{"compound": "gas-phase reaction GaH2Br → GaHBr + H", "method": "PBE0-D3(BJ)", "R(Ga-H_LG) in the reactant, LG = leaving group [angstrom]": 1.541, "total WMBO to the leaving ligand": 0.92, "relaxed force constant of the bond that breaks [N/m]": 240, "net Bader charge on the leaving group in the reactant [e]": -0.35, "ΔE_elec for dissociation into unrelaxed fragments [kJ/mol]": 328}
{"compound": "gas-phase reaction GaH2(OH) → GaH(OH) + H", "method": "PBE0-D3(BJ)", "R(Ga-H_LG) in the reactant, LG = leaving group [angstrom]": 1.549, "total WMBO to the leaving ligand": 0.91, "relaxed force constant of the bond that breaks [N/m]": 231, "net Bader charge on the leaving group in the reactant [e]": -0.38, "ΔE_elec for dissociation into unrelaxed fragments [kJ/mol]": 334}